DFT results

- gallium nitride GaN, fluorine–phosphorus complex (F_i–P_N), charge state +1: r²SCAN (remark: such values missed their lab check, which had only other elements) Ga 2p core-electron binding energy shift ΔCEBE referenced to defect-free bulk (initial-state model, mean of 2 atoms at a distance of 2.3 Å from the defect centre) 0.63 eV, Ga 2p XPS binding energy shift from the pristine host (initial-state approximation, one atom 2.5 Å away from the defect center) 0.95 eV, Ga 2p XPS binding energy shift from the pristine host (initial-state approximation, one atom 2.8 Å away from the defect center) 0.77 eV, Ga 2p core-electron binding energy shift ΔCEBE referenced to defect-free bulk (initial-state model, mean of 2 atoms at a distance of 3.2 Å from the defect centre) 0.34 eV, Ga 2p XPS binding energy shift from the pristine host (initial-state approximation, one atom 3.6 Å away from the defect center) 0.54 eV